{"compound": "Sb2OS2", "space_group": "P-1", "method": "HSE06+D3", "theoretical least direct gap [eV]": 1.79, "theoretical band gap with spin-orbit coupling [eV]": 1.74, "density [g/cm³]": 5.20, "energy above competing phases [meV/atom]": -3, "experiment": "density 4.68 g/cm³ (kermesite, specific gravity)"}
{"compound": "Bi2Ca3Te6", "space_group": "#166", "method": "HSE06 hybrid DFT", "theoretical least direct gap [eV]": 1.52, "theoretical band gap with spin-orbit coupling [eV]": 0.48}
{"compound": "MgCd2Se2S", "space_group": "Cmc21", "method": "r2SCAN meta-GGA", "theoretical least direct gap [eV]": 1.98}
{"compound": "ZrLu2O5", "space_group": "#2", "system": "NM calculation", "method": "r2SCAN meta-GGA", "theoretical least direct gap [eV]": 3.91}
{"compound": "Ga2Ca2O2Se3", "space_group": "#62", "method": "HSE06 hybrid DFT", "theoretical least direct gap [eV]": 2.99}
{"compound": "Bi4Rb2Se7", "space_group": "#11", "method": "HSE06 hybrid DFT", "theoretical least direct gap [eV]": 1.19, "theoretical band gap with spin-orbit coupling [eV]": 0.61}
{"compound": "LuYO4", "space_group": "#8", "method": "HSE06 hybrid DFT", "theoretical least direct gap [eV]": 5.90}
{"compound": "cadmium polonide", "space_group": "#216", "method": "HSE06 hybrid DFT", "theoretical least direct gap [eV]": 0.18, "theoretical band gap with spin-orbit coupling [eV]": 0.00}